Calculated properties

r²SCAN+rVV10 predicts that TiNi3Zn2 in P-3m1 has a formation energy per atom of -0.3 eV/atom.

r²SCAN+D3(BJ)-ATM predicts that a neutral Bi vacancy in a sheet of CaBi2S4 (28-atom cell) (remark: doubtful) has an electron affinity of 5.4 eV.

HSE06 hybrid DFT predicts that B substituting for Ga (site 1 of 2) in GaAl3As4 in Cm (1 in 4) (remark: doubtful: it includes the strain energy of another functional's geometry) has a substitutional energy of 1.9 eV.

MACE-MPA-0 (machine-learned potential) predicts that a (11-20) slab of AuPSr in P-6m2, #187 (8.6 Å thick layer) has a surface energy of 0.8 J/m².

HSE06 hybrid DFT predicts that a neutral missing Zn atom (v_Zn) (8-fold site) in Ca2Ga4SnZn3 in P-4m2, #115 (30 atoms per supercell) has a N(E) within ~0.4 eV of EF of 0.219 states/eV per atom.

DFT-LDA predicts that a neutral Cu vacancy (site 2 of 11) in Cu11Sb3 in Pm (28-atom cell, Cu-rich) (remark: doubtful: it includes the strain energy of another functional's geometry) has a formation energy of 0.1 eV.

DFT (PBEsol) gives lithium aluminum selenide (LiAlSe2) in I-42d, #122 a total (electronic + ionic) dielectric constant of 7.

HSEsol gives substitutional W on the Ta site (W_Ta) (site 1 of 3) in C7Hf2Ta5 in R-3m, #166 (20% W-doped) a N(E) within ~0.4 eV of EF of 0.227 states/eV per atom.

DFT (PBEsol) gives Al3GaMn2Ni10 in Amm2, #38 a N(E) within ~0.4 eV of EF of 0.744 states/eV per atom, a spin polarization around the Fermi energy of 7.43 %, a largest local spin magnetic moment μ_spin of 3.295 μB and a ΔE_mix vs. I4/mmm MnNi5Ga2 and I4/mmm MnNi5Al2 of -2.143 meV/atom.

DFT (PBEsol) gives Ba2CaSSe3Sr in P1, #1 an average electron effective mass of 0.39 m_e.

DFT (PBEsol) predicts that Na2Nb2SSe3 in P3m1, #156 has a Debye temperature derived from elastic moduli of 355.7 K.

DFT (PBEsol) predicts that AgSe3SrY in P21/m, #11 has a harmonic average of the effective mass of holes over crystal directions of 0.533 m_e, a polycrystalline shear modulus in the Voigt-Reuss-Hill approximation of 25.84 GPa, a modulus of elasticity (Hill average) of 65.81 GPa, a Poisson's ratio from the Hill-averaged bulk and shear moduli of 0.273 and a longitudinal sound speed in the polycrystalline material of 3.811 km s⁻¹.